DFT results

Crystal & System & Theory & Remark & Result \\
\hline
CF2 on 1 ML OH-capped Si(111) (one OH atop each top Si) & molecularly adsorbed at 0.87 per nm² & RPBE-D3//r²SCAN+rVV10 & not checked against measurements; an idealized termination; at best metastable, as a reacted form is lower in r2SCAN+rVV10 & adsorption energy (negative if bound) -0.31 eV \\
adsorbed Si2Cl6 on the silicon-terminated (10-12) surface of NbSi2 already bearing 3.3 N(CH3)2 per square nanometer & cell cross-section 1.53 nm^2 & optB88-vdW//rev-vdW-DF2 & the same calculation in rev-vdW-DF2 missed its lab check on clean surfaces; an adsorbed state may be short-lived & adsorption energy E_ads (negative = bound) -0.83 eV; adsorption energy difference from the bare surface (positive if weaker) -0.16 eV \\
TiF4 adsorbed on Al-terminated γ-TiAl(110) precovered with 3.7 CH3CH(CH2)CH3 per nm² & cell cross-section 1.37 nm^2 & r²SCAN+rVV10//rev-vdW-DF2 & the same calculation in rev-vdW-DF2 missed its lab check on clean surfaces; the surface itself rearranges; may include a further rebuilding of the surface; the slab's lower magnetic state isn't used & adsorption energy E_ads (negative = bound) -2.29 eV; adsorption energy difference from the bare surface (positive if weaker) 0.60 eV \\
BF3 adsorbed on bare GaN(10-10) & coverage 1.01 per nm², intact & HSE06-D3//r²SCAN+rVV10 & not checked against measurements; partly dissociated, with a bond stretched by over 18% & adsorption energy (negative if bound) -2.09 eV \\
Rh(acac)3 on the B-covered Rh(211) surface (B coverage 11.2 nm⁻²) & 1.78 nm² cell, acac: acetylacetonate & r²SCAN+rVV10//rev-vdW-DF2 & the same calculation in rev-vdW-DF2 missed its lab check on clean surfaces; the surface itself rearranges; the slab's lower magnetic state isn't used & adsorption energy E_ads (negative = bound) -3.14 eV \\
adsorbed Si2Cl6 on the silicon-terminated (10-12) surface of TaSi2 already bearing 6.5 CH3O per square nanometer & cell cross-section 1.53 nm^2 & optB88-vdW//rev-vdW-DF2 & the same calculation in rev-vdW-DF2 missed its lab check on clean surfaces & adsorption energy E_ads (negative = bound) -0.58 eV; adsorption energy difference from the bare surface (positive if weaker) 0.09 eV \\
Ti(NMe2)4 adsorbed on Ge(100)-(2×1), with one OH and one H on each dimer, and every OH on the same side of the row & molecularly adsorbed at 0.78 per nm² & RPBE-D3//r²SCAN+rVV10 & not checked against measurements; at best metastable, as a reacted form is lower in r2SCAN+rVV10 & adsorption energy (negative if bound) -0.65 eV \\
Si2Cl6 adsorbate on CoSi2(111) (Si termination) precovered with acetylacetonate at 3.4 nm⁻² & 1.49 nm² cell, acac: acetylacetonate & optB88-vdW//rev-vdW-DF2 & the same calculation in rev-vdW-DF2 missed its lab check on clean surfaces; the surface itself rearranges; the layer rearranges into a lower form than its reference; the layer has a lower arrangement that the search missed & adsorption energy E_ads (negative = bound) -0.65 eV \\
distorted cubic TaN(100), bare, with adsorbed SiI4 & molecularly adsorbed at 0.65 per nm² & rev-vdW-DF2 & the same calculation in r2SCAN+rVV10 missed its lab check; partly dissociated, with a bond stretched by over 18%; the thin slab distorts; the surface is metastable, as it has a lower form; at best metastable, as a reacted form is lower in r2SCAN+rVV10 & adsorption energy (negative if bound) -4.62 eV \\
BH3 adsorbed on Ru(0001) precovered with 3.1 Me-amd per nm² & 1.59 nm² cell, Me-amd: N,N'-dimethylacetamidinate & RPBE//rev-vdW-DF2 & the same calculation in rev-vdW-DF2 missed its lab check on clean surfaces & adsorption energy E_ads (negative = bound) -1.75 eV \\
CH4 on the bare (110) surface of rutile GeO2 & molecularly adsorbed at 0.93 per nm² & RPBE-D3//r²SCAN+rVV10 & depends on the slab's thickness & adsorption energy (negative if bound) -0.23 eV \\
SiH3N(CH3)2 on nickel-terminated δ-Ni2Si(100) (axes b < a < c) with a pre-existing chlorine coverage of 5.7 atoms per nm² & cell cross-section 1.05 nm^2 & r²SCAN+rVV10//rev-vdW-DF2 & the same calculation in rev-vdW-DF2 missed its lab check on clean surfaces; the layer rearranges into a higher form than its reference, and a lower one may exist; it may split as it lands & adsorption energy E_ads (negative = bound) -2.03 eV \\
AlF3(ads) on RuAl(110) with Al/Ru termination & - & r²SCAN+rVV10//rev-vdW-DF2 & the same calculation in rev-vdW-DF2 missed its lab check; the slab's lower magnetic state isn't used & adsorption energy E_ads (negative = bound) -1.95 eV; formation energy referenced to solid Al and gas-phase HF and H2 -5.74 eV \\
cyclo[CH2CH2CH2CH2CH2CH2] adsorbed on Si/Ti-terminated Ti5Si3(0001) & - & optB88-vdW//rev-vdW-DF2 & the same calculation in rev-vdW-DF2 missed its lab check; the program warned about an electronic state & adsorption energy E_ads (negative = bound) -0.78 eV; ΔEf [CH4(g)/H2(g) reference] 3.05 eV \\
Zr(NEtMe)4 adsorbed on bare Si0.5Ge0.5(100), with buckled dimers (p(2×2)) & molecularly adsorbed at 0.41 per nm² & HSE06-D3//r²SCAN+rVV10 & the same calculation in r2SCAN+rVV10 missed its lab check; partly dissociated, with a bond stretched by over 18%; one random arrangement of the alloy & adsorption energy (negative if bound) -3.99 eV \\
CH3CH(CH3)OH adsorbed on Mo(110) with a precoverage of 2.9 (CH3)3CN nm⁻² & cell cross-section 1.75 nm^2 & rev-vdW-DF2 & this method missed its lab check on clean surfaces & adsorption energy E_ads (negative = bound) -0.46 eV \\
CoCp(CO)2 adsorbed on bare GaAs(110) & molecularly adsorbed at 0.74 per nm² & HSE06-D3//r²SCAN+rVV10 & the same calculation in r2SCAN+rVV10 missed its lab check & adsorption energy (negative if bound) -0.84 eV \\
CO adsorbed on Al/Co-terminated CoAl(110) precovered with 6.6 O per nm² & 0.91 nm² cell & r²SCAN+rVV10//rev-vdW-DF2 & the same calculation in rev-vdW-DF2 missed its lab check on clean surfaces; the energy of spin polarization is rev-vdW-DF2's; the program warned about an electronic state; the slab's lower magnetic state isn't used & adsorption energy E_ads (negative = bound) -2.61 eV; adsorption energy difference from the bare surface (positive if weaker) -0.08 eV \\
MoF5 on the Si-terminated (110) surface of Mo3Si precovered with 14.8 H/nm² & cell cross-section 1.35 nm^2 & rev-vdW-DF2 & this method missed its lab check on clean surfaces; the layer rearranges into a higher form than its reference, and a lower one may exist; it may split as it lands & adsorption energy E_ads (negative = bound) -2.64 eV \\
WOF4 adsorbed on Si-terminated tetragonal WSi2(112) precovered with 7.2 H per nm² & 1.24 nm² cell & rev-vdW-DF2 & this method missed its lab check on clean surfaces & adsorption energy E_ads (negative = bound) -0.49 eV \\
SiMe3Cl adsorbed on amorphous Si3N4 with 4.3 F and 4.3 NH per nm² & molecularly adsorbed at 0.86 per nm² & r²SCAN+rVV10 & not checked against measurements; one small patch, and a learned potential made the glass; the surface is metastable, as it has a lower form & adsorption energy (negative if bound) -0.62 eV \\
MoF6 adsorbed on bare monoclinic HfO2(001) & coverage 0.95 per nm², intact & HSE06-D3//r²SCAN+rVV10 & not checked against measurements; partly dissociated, with a bond stretched by over 18%; the surface is metastable, as it has a lower form; at best metastable, as a reacted form is lower in r2SCAN+rVV10; a bond of the surface opens & adsorption energy (negative if bound) -2.93 eV \\
pyridine adsorbed on hydroxylated monoclinic ZrO2(-111), with 2.3 terminal OH, 2.3 bridging OH and 2.3 H2O per nm² & coverage 0.75 per nm², intact & HSE06-D3//r²SCAN+rVV10 & not checked against measurements & adsorption energy (negative if bound) -1.40 eV \\
Mo((CH3)3CN)2(N(CH3)2)2 adsorbed on Si-terminated tetragonal MoSi2(112) precovered with 4.8 Cl per nm² & 1.65 nm² cell & r²SCAN+rVV10//rev-vdW-DF2 & the same calculation in rev-vdW-DF2 missed its lab check on clean surfaces; the surface itself rearranges; the layer rearranges into a higher form than its reference, and a lower one may exist & adsorption energy E_ads (negative = bound) -2.29 eV \\